{"formula": "orthorhombic C4H6N2Se2Ge", "sg": "Pmmn, orthorhombic", "xc": "r2SCAN+D3(BJ)", "atomic volume [Å³ per atom]": 14.0}
{"formula": "orthorhombic Ba2PbBi2", "sg": "Ibam, orthorhombic", "xc": "r2SCAN", "atomic volume [Å³ per atom]": 43.6}
{"formula": "rhombohedral Cr2Hf2C3", "sg": "R3m, rhombohedral", "case": "(10-10) plane strained biaxially by +1%", "xc": "PBEsol", "atomic volume [Å³ per atom]": 11.3}
{"formula": "orthorhombic Nb3Mo13", "sg": "Amm2, orthorhombic", "case": "at a pressure of 5 GPa", "xc": "HISS", "atomic volume [Å³ per atom]": 15.4}